Computed values

B_Si + H near the HfO2/Si(001) interface, a-HfO2 region, 0.0 Å from interface 1 (top face of Si(001) facing HfO2); DFT-HSE06 (remark: one site in one model; the passivant doesn't stay bonded at the defect; this method missed its lab check); isotropic Si-29 hyperfine coupling of the atom with the most spin (charge state -1): -206.1 MHz
silicon vacancy close to the Si(111)/SiO2 interface, 4.9 Å into the Si from interface 1, at a site bonded to 4 Si; DFT-HSE06 (remark: one site in one model; this method missed its lab check); isotropic Si-29 hyperfine coupling of the atom with the most spin (charge state -1): -333.7 MHz
O vacancy close to the GaN(1-100)/SiO2 interface, at a depth of 5.4 Å in amorphous SiO2 from interface 1, 2-fold coordinated by Si; DFT-HSE06 (remark: one site in one model; this method missed its lab check); isotropic Si-29 hyperfine coupling of the atom with the most spin (charge state +1): -320.1 MHz
Si on C's site near the interface of nitrided SiO2 on the polar faces of 4H-SiC, 3.1 Å into the 4H-SiC from interface 2, the C face, (000-1), of 4H-SiC against nitrided SiO2, at a site bonded to 4 Si; DFT-HSE06 (remark: one site in one model; this method missed its lab check); isotropic Si-29 hyperfine coupling of the atom with the most spin (charge state -1): -203.8 MHz